{"formula": "chalcopyrite ZnSnAs2", "sg": "I-42d", "measured": "formation enthalpy = -58.6 kJ/mol", "xc": "MACE-MPA-0 (machine-learned potential)", "heat of formation [eV per atom]": -0.2}
{"formula": "Ca₂PN₃", "sg": "Cmc2₁, no. 36", "xc": "GGA-PBEsol", "heat of formation [eV per atom]": -1.2}